When an O atom (bonded to C, and to Hf of the surface; accepting an H bond from O) of intact adsorbed hexafluoroacetylacetone (enol) on aminated m-HfO2(001) surface with bridging NH2 and bridging OH coverages of 3.8 and 3.8 nm⁻², respectively (adsorbed at a surface density of 0.95 × 10¹⁴ per cm²) is calculated with r²SCAN on r²SCAN+rVV10 geometries (remark: the surface is metastable, as it has a lower form; at best metastable, as a reacted form is lower; a bond of the surface opens), the Bader charge of O (ground state) is -1.21 e, the Bader charge of O (with the core hole, counting its charge) is -0.72 e and the adsorbate's gain of Bader electrons with the core hole (which overstates the charge transfer) is 0.28.